vdW-DF-cx gives AuHgPb8 in No. 21 ((010)-plane biaxial strain: +3%, cell clamped out of plane) (remark: doubtful) a density of states at the Fermi level of 0.508 states/eV per atom.

r²SCAN predicts that Bi2HfSb4Sr in No. 123 has a density of states at the Fermi level of 0.690 states/eV per atom.

GGA-PBE gives Al2GaPd2Pt in No. 65 a density of states at the Fermi level of 0.317 states/eV per atom.

GGA-PBEsol gives InPb in No. 166 a density of states at the Fermi level of 0.451 states/eV per atom, an average vF of 12.52 10⁵ m/s, a GH of 5.52 GPa, an isotropic Young's modulus in the Voigt–Reuss–Hill (VRH) scheme of 15.84 GPa, an elastic constant C11 of 51.39 GPa and an elastic constant C12 of 36.24 GPa.

GGA-PBEsol gives Br3In in No. 164 (under an applied pressure of 12 GPa) a density of states at the Fermi level of 0.223 states/eV per atom and an average vF of 2.212 10⁵ m/s.

GGA-PBE predicts that HfNbNi2 in No. 123 has a density of states at the Fermi level of 1.141 states/eV per atom and an average vF of 3.121 10⁵ m/s.

r²SCAN predicts that CoGe4Ni3 in No. 146 (using the CoNi3Si4 cell parameters) has a density of states at the Fermi level of 0.324 states/eV per atom.

r²SCAN+SOC predicts that AuSn in No. 186 (using the SnGe cell parameters) (remark: doubtful) has a density of states at the Fermi level of 0.528 states/eV per atom and an average vF of 7.427 10⁵ m/s.

LDA (VWN) gives MoP in No. 194 (remark: doubtful) a density of states at the Fermi level of 0.461 states/eV per atom.

GGA-PBEsol predicts that HfN in No. 194 ((0001) plane strained biaxially by -0.5%) has a density of states at the Fermi level of 0.278 states/eV per atom, an E_strain of 1.385 meV atom⁻¹ and a mean in-plane stress (negative in compression) of -3.307 GPa.

GGA-PBEsol gives ordered Hf0.5Zr0.5Se2 in No. 166 a density of states at the Fermi level of 0.345 states/eV per atom.

vdW-DF-C09 gives ScNbC2 in R-3m (+0.5% biaxial strain in the (0001) plane) a density of states at the Fermi level of 0.160 states/eV per atom and an average vF of 5.322 10⁵ m/s.